Relaxed structures from a DFT study of interstitial As at the perfect screw dislocation in Si (Fd-3m)

They can include metastable forms and reference structures, such as a clean host or a free molecule. Learned potentials proposed many of the starting structures, and made any amorphous part.

The defect in the dipole's cell (AsSi576, charge +1), relaxed in r2SCAN:
577
Lattice="20.3435 -18.8596 1.9249 19.8426 18.8596 -1.9245 0 0 15.3992" pbc="T T T"
Si 28.891 9.817 -0.971
Si 13.284 8.965 -0.688
Si 26.659 9.072 -0.749
Si 13.279 6.609 -0.626
Si 24.411 13.013 -0.584
Si 17.763 5.876 -0.462
Si 24.44 5.928 -0.547
Si 19.98 6.685 -0.456
Si 19.973 9.041 -0.496
Si 15.504 9.77 -0.549
Si 22.194 9.846 -0.543
Si 15.504 12.128 -0.512
Si 22.189 12.204 -0.488
Si 17.721 12.933 -0.441
Si 17.791 3.522 -0.324
Si 17.701 15.288 -0.305
Si 19.911 16.105 -0.289
Si 13.569 -0.453 0.046
Si 15.733 0.363 -0.031
Si 32.522 0.351 0.047
Si 39.056 0.387 0.007
Si 19.847 18.457 -0.044
Si 26.717 -0.44 0.12
Si 5.596 0.441 0.079
Si 24.631 -3.528 0.404
Si 13.503 -2.811 0.357
Si 5.485 2.785 0.357
Si 34.513 3.482 0.384
Si 32.279 2.678 0.514
Si 11.318 -3.701 0.64
Si 26.856 -2.755 0.572
Si 7.718 3.506 0.608
Si 11.307 -6.02 0.711
Si 7.71 5.879 0.705
Si 30.007 6.649 0.82
Si 29.143 -9.041 0.926
Si 29.147 -6.677 0.857
As 28.814 0.36 0.89
Si 30.016 9.015 0.901
Si 9.055 -6.684 1.035
Si 9.927 9.007 0.978
Si 27.784 3.542 1.093
Si 27.776 5.906 1.101
Si 9.925 6.645 1.054
Si 31.376 -5.95 1.215
Si 12.167 9.737 1.206
Si 25.543 9.857 1.216
Si 31.373 -3.591 1.325
Si 12.204 2.677 1.349
Si 14.41 5.842 1.345
Si 25.544 12.22 1.289
Si 6.763 -2.663 1.374
Si 16.632 6.644 1.438
Si 23.321 6.708 1.389
Si 16.627 9 1.392
Si 23.318 9.066 1.362
Si 18.847 9.806 1.43
Si 14.388 12.9 1.41
Si 4.544 -3.484 1.495
Si 25.57 2.766 1.505
Si 14.426 3.485 1.491
Si 21.102 5.905 1.473
Si 18.839 12.161 1.477
Si 21.056 12.968 1.461
Si 33.594 -2.812 1.56
Si 10.286 -0.549 1.601
Si 18.912 2.735 1.633
Si 21.122 3.549 1.604
Si 21.029 15.322 1.605
Si 33.584 -0.471 1.934
Si 16.779 -0.433 1.949
Si 23.328 -0.397 1.936
Si 2.194 0.417 1.905
Si 12.405 0.353 1.881
Si 18.985 0.385 1.896
Si 25.495 0.419 1.891
Si 6.677 -0.339 2.026
Si 35.772 0.362 1.958
Si 19.156 -16.122 2.177
Si 21.368 -15.306 2.199
Si 21.271 -3.547 2.214
Si 16.83 -2.786 2.183
Si 21.345 -12.952 2.33
Si 19.084 -6.703 2.337
Si 14.617 -3.591 2.286
Si 23.483 -2.739 2.264
Si 35.655 2.707 2.26
Si 4.36 3.573 2.283
Si 16.881 -12.217 2.367
Si 23.565 -12.151 2.407
Si 16.872 -9.86 2.418
Si 23.563 -9.794 2.441
Si 19.094 -9.059 2.378
Si 14.629 -5.947 2.415
Si 21.303 -5.901 2.351
Si 14.655 -13.018 2.457
Si 25.787 -6.636 2.524
Si 10.154 -2.773 2.507
Si 12.408 -9.098 2.611
Si 25.784 -8.991 2.582
Si 12.413 -6.747 2.622
Si 28.036 -3.509 2.614
Si 31.141 3.489 2.558
Si 28.026 -5.876 2.723
Si 8.814 2.865 2.655
Si 31.142 5.853 2.683
Si 8.711 0.56 2.931
Si 28.891 9.823 2.879
Si 7.934 -5.865 3.026
Si 11.06 5.843 3.047
Si 32.523 -6.778 3.135
Si 7.946 -3.496 3.15
Si 28.882 2.891 3.058
Si 26.664 6.692 3.084
Si 26.664 9.057 3.1
Si 30.246 -2.786 3.239
Si 11.062 3.478 3.184
Si 13.287 6.621 3.236
Si 13.285 8.978 3.175
Si 28.709 0.576 3.263
Si 24.439 5.924 3.304
Si 15.508 9.771 3.305
Si 22.191 9.839 3.302
Si 15.506 12.127 3.343
Si 24.407 13.003 3.253
Si 24.448 3.568 3.426
Si 17.756 5.868 3.386
Si 19.975 6.677 3.39
Si 19.97 9.034 3.352
Si 22.187 12.197 3.358
Si 17.722 12.935 3.414
Si 34.72 -3.605 3.472
Si 3.394 -2.716 3.479
Si 15.564 2.698 3.474
Si 22.235 2.765 3.548
Si 17.78 3.512 3.523
Si 36.931 -2.79 3.566
Si 17.699 15.29 3.551
Si 19.909 16.107 3.567
Si 3.24 -0.377 3.819
Si 26.653 -0.372 3.845
Si 36.916 -0.438 3.826
Si 15.606 0.355 3.827
Si 22.256 0.416 3.828
Si 19.849 18.456 3.844
Si 13.381 -0.46 3.928
Si 20.076 -0.408 3.854
Si 5.407 0.436 3.897
Si 32.513 0.366 3.907
Si 39.108 0.386 3.853
Si 22.493 -16.094 4.098
Si 18.031 -15.341 4.134
Si 17.943 -3.573 4.125
Si 20.152 -2.759 4.105
Si 13.49 -2.804 4.205
Si 30.429 -0.6 4.247
Si 5.473 2.794 4.208
Si 34.527 3.493 4.245
Si 18.007 -12.986 4.272
Si 24.686 -12.934 4.335
Si 20.227 -12.181 4.264
Si 20.217 -9.825 4.306
Si 15.75 -6.728 4.328
Si 22.429 -6.668 4.302
Si 17.968 -5.927 4.255
Si 24.618 -3.508 4.256
Si 13.533 -12.241 4.427
Si 15.753 -9.085 4.359
Si 22.439 -9.025 4.351
Si 24.65 -5.866 4.404
Si 26.836 -2.701 4.395
Si 32.306 2.692 4.382
Si 26.91 -12.156 4.508
Si 13.534 -9.888 4.492
Si 26.91 -9.802 4.523
Si 11.265 -5.902 4.546
Si 11.258 -3.527 4.453
Si 7.658 3.681 4.495
Si 7.67 6 4.571
Si 29.15 -6.7 4.706
Si 30.012 6.665 4.671
Si 29.14 -9.057 4.773
Si 9.932 9.015 4.828
Si 30.017 9.025 4.75
Si 9.05 -6.671 4.889
Si 9.923 6.659 4.899
Si 31.402 -6.037 5.031
Si 27.778 5.943 4.997
Si 31.411 -3.716 5.109
Si 27.76 3.593 5.056
Si 12.163 9.759 5.073
Si 25.533 9.866 5.053
Si 25.533 12.222 5.135
Si 6.772 -2.695 5.194
Si 12.216 2.646 5.229
Si 14.412 5.827 5.2
Si 23.314 6.71 5.236
Si 16.629 8.995 5.243
Si 23.314 9.066 5.21
Si 4.55 -3.5 5.333
Si 21.096 5.908 5.323
Si 16.634 6.637 5.292
Si 18.85 9.803 5.28
Si 18.846 12.16 5.327
Si 14.386 12.905 5.261
Si 21.064 12.971 5.311
Si 33.595 -2.817 5.396
Si 25.553 2.796 5.365
Si 14.437 3.465 5.35
Si 8.691 0.531 5.452
Si 18.905 2.736 5.481
Si 21.115 3.553 5.454
Si 21.041 15.328 5.453
Si 33.667 -0.458 5.736
Si 6.571 -0.372 5.731
Si 18.96 0.386 5.733
Si 25.551 0.449 5.711
Si 16.773 -0.435 5.759
Si 23.367 -0.38 5.777
Si 2.206 0.417 5.81
Si 35.833 0.361 5.788
Si 12.306 0.322 5.878
Si 19.165 -16.124 6.023
Si 21.376 -15.313 6.045
Si 16.823 -2.785 6.027
Si 14.613 -3.593 6.133
Si 21.271 -3.539 6.066
Si 23.481 -2.722 6.119
Si 35.679 2.703 6.103
Si 4.358 3.572 6.139
Si 21.353 -12.958 6.178
Si 16.883 -12.21 6.22
Si 19.096 -9.053 6.231
Si 19.085 -6.698 6.191
Si 21.304 -5.893 6.203
Si 14.662 -13.01 6.315
Si 23.572 -12.158 6.257
Si 16.875 -9.854 6.271
Si 23.562 -9.803 6.29
Si 14.63 -5.947 6.257
Si 12.406 -9.084 6.435
Si 25.789 -9.026 6.425
Si 12.407 -6.728 6.425
Si 25.78 -6.665 6.365
Si 28.002 -3.527 6.423
Si 8.822 2.752 6.362
Si 31.123 3.489 6.406
Si 10.165 -2.882 6.5
Si 31.135 5.859 6.533
Si 28.008 -5.89 6.557
Si 30.388 -0.614 6.703
Si 28.889 9.826 6.729
Si 10.27 -0.578 6.779
Si 7.918 -5.863 6.881
Si 11.043 5.842 6.89
Si 26.635 6.761 6.927
Si 26.649 9.101 6.947
Si 32.512 -6.75 7.01
Si 7.917 -3.497 7.026
Si 30.248 -2.919 6.955
Si 28.885 2.809 6.95
Si 11.031 3.474 7.007
Si 13.285 8.964 7.02
Si 13.28 6.607 7.08
Si 24.412 13.012 7.108
Si 17.766 5.875 7.241
Si 24.43 5.942 7.156
Si 19.984 6.683 7.245
Si 19.975 9.039 7.205
Si 15.505 9.769 7.153
Si 22.196 9.844 7.155
Si 15.505 12.127 7.19
Si 22.191 12.203 7.211
Si 34.713 -3.601 7.315
Si 3.414 -2.716 7.321
Si 15.585 2.704 7.337
Si 24.437 3.589 7.285
Si 17.722 12.932 7.261
Si 36.922 -2.788 7.42
Si 22.229 2.773 7.399
Si 17.796 3.521 7.382
Si 17.701 15.287 7.396
Si 19.911 16.105 7.412
Si 32.401 0.317 7.612
Si 3.374 -0.375 7.684
Si 20.055 -0.403 7.699
Si 26.597 -0.386 7.678
Si 36.881 -0.439 7.695
Si 15.741 0.364 7.679
Si 22.247 0.421 7.66
Si 39.068 0.387 7.716
Si 19.844 18.456 7.667
Si 13.575 -0.451 7.752
Si 5.598 0.441 7.782
Si 28.698 0.584 7.766
Si 22.49 -16.09 7.959
Si 18.044 -15.337 7.981
Si 17.939 -3.565 7.975
Si 20.148 -2.753 7.956
Si 18.014 -12.984 8.118
Si 20.232 -12.18 8.11
Si 22.431 -6.668 8.15
Si 17.963 -5.921 8.106
Si 24.624 -3.512 8.097
Si 13.506 -2.809 8.058
Si 5.485 2.785 8.058
Si 34.524 3.476 8.076
Si 24.689 -12.933 8.195
Si 20.221 -9.825 8.154
Si 15.751 -9.079 8.21
Si 22.441 -9.024 8.199
Si 15.744 -6.722 8.18
Si 24.652 -5.87 8.245
Si 26.839 -2.703 8.231
Si 32.303 2.655 8.19
Si 13.525 -12.224 8.275
Si 13.523 -9.86 8.339
Si 11.32 -3.698 8.34
Si 7.718 3.507 8.308
Si 26.904 -12.135 8.406
Si 26.906 -9.786 8.4
Si 11.308 -6.016 8.411
Si 7.711 5.881 8.405
Si 29.145 -6.689 8.547
Si 30.016 6.683 8.52
Si 29.144 -9.049 8.624
Si 30.023 9.041 8.603
Si 9.055 -6.677 8.734
Si 9.927 9.01 8.677
Si 27.744 3.714 8.848
Si 27.759 6.031 8.822
Si 9.926 6.647 8.754
Si 31.368 -5.944 8.889
Si 12.161 9.757 8.905
Si 25.536 9.878 8.916
Si 31.364 -3.583 8.968
Si 14.412 5.842 9.049
Si 25.541 12.234 8.988
Si 6.765 -2.664 9.072
Si 12.206 2.678 9.051
Si 16.634 6.644 9.14
Si 23.319 6.715 9.097
Si 16.628 9.001 9.093
Si 23.317 9.073 9.066
Si 18.848 9.806 9.131
Si 14.381 12.908 9.106
Si 4.545 -3.485 9.192
Si 33.583 -2.816 9.242
Si 25.571 2.807 9.202
Si 14.427 3.485 9.194
Si 21.103 5.908 9.18
Si 18.84 12.161 9.178
Si 21.058 12.968 9.161
Si 10.288 -0.547 9.3
Si 18.92 2.737 9.343
Si 21.131 3.552 9.317
Si 21.029 15.321 9.305
Si 33.5 -0.472 9.535
Si 25.494 0.45 9.543
Si 23.333 -0.376 9.624
Si 2.193 0.416 9.611
Si 12.407 0.355 9.584
Si 18.993 0.389 9.627
Si 35.717 0.357 9.625
Si 16.786 -0.429 9.667
Si 6.679 -0.339 9.726
Si 19.163 -16.121 9.876
Si 21.372 -15.305 9.899
Si 21.278 -3.539 9.913
Si 16.834 -2.782 9.889
Si 35.664 2.705 9.947
Si 21.348 -12.951 10.03
Si 19.089 -6.699 10.037
Si 14.621 -3.585 9.989
Si 23.489 -2.719 9.962
Si 4.36 3.574 9.984
Si 16.883 -12.217 10.065
Si 23.566 -12.15 10.107
Si 16.875 -9.858 10.117
Si 23.563 -9.793 10.14
Si 19.098 -9.055 10.078
Si 14.633 -5.94 10.116
Si 21.308 -5.893 10.051
Si 14.659 -13.02 10.15
Si 25.784 -6.635 10.215
Si 10.156 -2.77 10.208
Si 28.743 0.628 10.167
Si 31.163 3.503 10.215
Si 12.415 -9.082 10.311
Si 25.783 -8.99 10.28
Si 12.418 -6.735 10.323
Si 28.013 -3.512 10.269
Si 28.02 -5.878 10.404
Si 8.813 2.867 10.355
Si 31.158 5.866 10.371
Si 8.712 0.561 10.63
Si 28.895 9.838 10.583
Si 7.935 -5.86 10.726
Si 28.914 2.895 10.671
Si 11.059 5.847 10.746
Si 32.508 -6.75 10.829
Si 7.948 -3.493 10.85
Si 26.649 6.761 10.796
Si 26.656 9.106 10.811
Si 30.229 -2.822 10.876
Si 11.061 3.481 10.884
Si 13.285 6.629 10.933
Si 13.28 8.99 10.872
Si 24.444 5.938 11.014
Si 15.505 9.778 11.003
Si 22.191 9.842 11.007
Si 15.499 12.135 11.04
Si 24.408 13.004 10.959
Si 24.474 3.58 11.141
Si 17.757 5.87 11.088
Si 19.975 6.679 11.094
Si 19.971 9.035 11.054
Si 22.187 12.199 11.06
Si 17.718 12.939 11.111
Si 34.71 -3.595 11.162
Si 3.396 -2.719 11.178
Si 15.566 2.698 11.176
Si 17.782 3.514 11.227
Si 17.693 15.295 11.247
Si 36.921 -2.786 11.261
Si 22.261 2.771 11.261
Si 19.904 16.108 11.265
Si 30.316 -0.506 11.359
Si 26.834 -0.316 11.378
Si 3.243 -0.379 11.521
Si 36.86 -0.435 11.512
Si 15.606 0.357 11.536
Si 39.071 0.384 11.549
Si 19.834 18.457 11.534
Si 13.381 -0.457 11.633
Si 20.132 -0.397 11.577
Si 5.407 0.436 11.597
Si 22.335 0.424 11.559
Si 32.48 0.364 11.569
Si 22.493 -16.094 11.801
Si 18.037 -15.343 11.83
Si 17.957 -3.565 11.828
Si 20.17 -2.75 11.81
Si 24.65 -3.478 11.944
Si 13.492 -2.801 11.907
Si 5.473 2.795 11.909
Si 34.541 3.496 11.928
Si 18.008 -12.985 11.97
Si 24.687 -12.932 12.035
Si 20.229 -12.177 11.964
Si 20.222 -9.819 12.006
Si 15.758 -6.721 12.028
Si 22.443 -6.654 12
Si 17.977 -5.92 11.956
Si 32.324 2.692 12.038
Si 13.545 -12.231 12.118
Si 15.761 -9.077 12.057
Si 22.446 -9.015 12.051
Si 24.669 -5.845 12.098
Si 26.875 -2.645 12.059
Si 26.911 -12.152 12.208
Si 13.542 -9.878 12.189
Si 26.911 -9.796 12.222
Si 11.268 -5.895 12.247
Si 11.26 -3.521 12.154
Si 7.658 3.684 12.194
Si 7.67 6.003 12.27
Si 29.145 -6.685 12.397
Si 30.032 6.675 12.362
Si 30.027 9.033 12.448
Si 29.141 -9.045 12.47
Si 9.929 9.025 12.527
Si 9.053 -6.66 12.592
Si 9.922 6.666 12.597
Si 31.387 -5.99 12.727
Si 27.821 3.625 12.683
Si 27.795 5.965 12.664
Si 31.401 -3.651 12.797
Si 12.158 9.777 12.767
Si 25.532 9.873 12.772
Si 25.532 12.228 12.846
Si 6.772 -2.694 12.895
Si 12.214 2.648 12.927
Si 14.409 5.829 12.896
Si 23.315 6.712 12.942
Si 16.627 8.999 12.941
Si 23.314 9.069 12.914
Si 4.551 -3.5 13.035
Si 14.433 3.468 13.046
Si 21.098 5.908 13.025
Si 16.63 6.64 12.99
Si 18.848 9.806 12.979
Si 18.843 12.163 13.024
Si 14.381 12.912 12.961
Si 21.062 12.973 13.01
Si 33.594 -2.814 13.096
Si 25.627 2.812 13.069
Si 8.691 0.532 13.151
Si 18.912 2.737 13.182
Si 21.123 3.553 13.156
Si 21.038 15.329 13.151
Si 29.622 0.558 13.347
Si 33.583 -0.466 13.443
Si 6.572 -0.371 13.431
Si 18.979 0.387 13.436
Si 25.829 0.468 13.394
Si 16.786 -0.433 13.46
Si 23.551 -0.357 13.489
Si 2.197 0.415 13.505
Si 35.772 0.356 13.485
Si 12.299 0.323 13.576
Si 19.159 -16.125 13.724
Si 21.373 -15.314 13.746
Si 16.828 -2.783 13.726
Si 14.617 -3.59 13.832
Si 21.302 -3.521 13.765
Si 23.526 -2.706 13.819
Si 35.661 2.702 13.804
Si 4.357 3.573 13.838
Si 21.352 -12.958 13.878
Si 16.886 -12.206 13.918
Si 19.103 -9.046 13.93
Si 19.098 -6.688 13.89
Si 21.321 -5.881 13.902
Si 14.664 -13.007 14.008
Si 23.572 -12.156 13.957
Si 16.88 -9.849 13.969
Si 23.565 -9.799 13.989
Si 14.635 -5.943 13.956
Si 12.413 -9.078 14.132
Si 25.793 -9.018 14.124
Si 12.412 -6.723 14.124
Si 25.788 -6.655 14.063
Si 28.003 -3.504 14.12
Si 8.822 2.753 14.061
Si 31.155 3.465 14.053
Si 10.164 -2.882 14.2
Si 31.133 5.846 14.231
Si 28.016 -5.874 14.255
Si 10.266 -0.577 14.48
Si 28.938 2.634 14.481
Si 7.918 -5.86 14.585
Si 11.042 5.844 14.587
Si 26.656 6.721 14.628
Si 32.501 -6.725 14.707
Si 7.916 -3.495 14.728
Si 30.256 -2.952 14.696
Si 11.03 3.476 14.705
Si 34.709 -3.594 15.022
Si 3.412 -2.717 15.021
Si 15.581 2.704 15.031
Si 24.458 3.571 14.98
Si 36.919 -2.784 15.119
Si 30.471 -0.677 15.064
Si 22.244 2.768 15.095
Si 22.316 0.416 15.339
Si 3.371 -0.375 15.379
Si 20.099 -0.403 15.385
Si 36.864 -0.434 15.386
Si 22.488 -16.091 15.659
Si 18.033 -15.342 15.683
Si 17.945 -3.564 15.671
Si 20.16 -2.753 15.651
Si 18.008 -12.987 15.818
Si 20.228 -12.183 15.809
Si 17.967 -5.92 15.804
Si 24.689 -12.932 15.894
Si 20.219 -9.828 15.854
Si 15.751 -9.082 15.908
Si 22.44 -9.028 15.899
Si 15.746 -6.724 15.878
Si 22.432 -6.673 15.851
Si 24.655 -5.881 15.949
Si 13.526 -12.233 15.973
Si 13.521 -9.866 16.036
Si 26.904 -12.133 16.106
Si 26.908 -9.783 16.1
